Computed values

We ran PET-OMat-S (machine-learned potential) on Ti2P (Pnma) and found that its lowest Γ-point phonon frequency excluding acoustic modes (imaginary reported as negative) is 154.9 cm-1.
When rhombohedral Ti<sub>2</sub>VMo<sub>2</sub> (No. 166) (at 6 GPa) is calculated with MS2, the calculated band gap is 0.00 eV.
When cubic HfRuFeGe (No. 216) is calculated with rev-vdW-DF2, the mean atomic volume is 14.2 Å³ per atom.
We ran PBEsol on tetragonal Ta<sub>5</sub>W<sub>4</sub>Ru (No. 123) and found that its calculated band gap is 0.00 eV.
When Mo3Se4Te2 (P3m1) (at 3 GPa) is calculated with rev-vdW-DF2, the mean atomic volume is 21.4 Å³ per atom.
When W6CoPtNi4 (Amm2) is calculated with r2SCAN, the mean atomic volume is 13.4 Å³ per atom.
We ran SOGGA on r-TiAl<sub>2</sub> and found that its calculated band gap is 0.00 eV.
When Sc4PdNi3 (R-3m) (-1% biaxial strain in the (0001) plane) is calculated with SOGGA, the calculated band gap is 0.00 eV.
When tetragonal Ba<sub>2</sub>UCrO<sub>6</sub> (No. 123) (P4/mmm order with 33% unlike pairs) is calculated with PBEsol, the mean atomic volume is 14.4 Å³ per atom.
We ran PBEsol+DMFT on tetragonal MnFeSe<sub>2</sub> (No. 115) (-1.5% uniaxial strain along [001]) and found that its largest long-lived d-shell local moment in the paramagnetic state is 2.502 μ_B and its maximum short-time (τ = 0) d-shell moment is 3.011 μ_B.
We ran HSE06+D3 on C14H6Mn2O6 (P-1) (at 3 GPa) and found that its CBM effective mass is 5.18 m₀.
When SrCrO2 (P4/mmm) is calculated with PBEsol+DMFT, the calculated band gap is 2.08 eV.
We ran SCAN+rVV10 on tetragonal HfMnPt<sub>2</sub> (No. 123) and found that its net magnetic moment μ is 0.74 μ_B/atom.
We ran HLE17 on tetragonal GeTiO<sub>3</sub> (No. 99) and found that its calculated band gap is 1.90 eV.
When HfWVTe6 (P3m1) is calculated with MS-PBEl, the average DOS within approximately ±0.2 eV of the Fermi level is 0.424 states/eV per atom, the near-E<sub>F</sub> spin polarization is 33.58 % and the maximum site-projected spin moment is 1.614 μ_B.
When monoclinic Nb<sub>8</sub>CuNi<sub>3</sub> (No. 12) is calculated with r2SCAN, the average DOS within approximately ±0.4 eV of the Fermi level is 0.769 states/eV per atom, the Hill-averaged shear modulus G<sub>H</sub> is 67.54 GPa, the VRH Young's modulus is 180.8 GPa, the Poisson's ratio (Voigt–Reuss–Hill average) is 0.338, the polycrystalline longitudinal sound velocity is 5.609 km s⁻¹ and the transverse wave speed c<sub>T</sub> in a polycrystalline solid is 2.773 km s⁻¹.